r²SCAN run on TiTaVIr3Ge2Bi [No. 8] finished: calculated density = 12.26 g/cm³, E_compound − E_competing phases = 84 meV/atom, cohesive energy = 5.97 eV per atom